DFT results

Cs$_{4}$CaNp$_{3}$O$_{12}$ in Im$\bar{3}$m
functional: r²SCAN+U
O 2p PDOS per atom integrated over occupied states: 4.7
O 2p-band center vs. VBM (occupied states): -1.84 eV